crystal; system; theory; remark; ΔE of reaction, isolated reactants to isolated products [eV]
Si3≡Si• dangling bond near the HfSiO4/Si(001) interface; 0.5 Å into the Si from interface 2, the lower (001) face of Si against HfSiO4, total charge 0, reaction: Si• + HCl → Si-Cl + H; r2SCAN+rVV10; "one path at one site in one model; not checked against measurements"; 0.42